Q: What does RPBE on r²SCAN geometries give for dissolved Ru in WSi2 [I4/mmm] (rich limits set by the pure elements or spontaneous vacancies, ignoring other compounds) (remark: the same calculation in r2SCAN missed its lab check; may not be converged with the cell's size; this route is in doubt)?
A: The equilibrium activation energy of diffusion by W vacancies, from its most stable site (W-rich) is 9.02 eV and the equilibrium activation energy of diffusion by W vacancies, from its most stable site (Si-rich) is 8.11 eV.

Task: estimate the optB86b-vdW on r²SCAN geometries result for sodium impurity atoms dissolved in tungsten monocarbide [P-6m2] (element-rich limits at μ_i = μ_i(pure element) or where a vacancy formation energy reaches zero, other compounds neglected) (remark: the same calculation in r2SCAN missed its lab check; may not be converged with the cell's size; this route is in doubt).
Answer: equilibrium activation energy of diffusion by W vacancies, from its most stable site (W-rich) 9.19 eV and equilibrium activation energy of diffusion by W vacancies, from its most stable site (C-rich) 8.70 eV

Task: estimate the RPBE on r²SCAN geometries result for aluminum impurity atoms dissolved in tungsten hemicarbide [P-31m] (element-rich limits at μ_i = μ_i(pure element) or where a vacancy formation energy reaches zero, other compounds neglected) (remark: the same calculation in r2SCAN missed its lab check).
Answer: equilibrium activation energy of diffusion by W vacancies, from its most stable site (W-rich) 4.00 eV and equilibrium activation energy of diffusion by W vacancies, from its most stable site (C-rich) 3.95 eV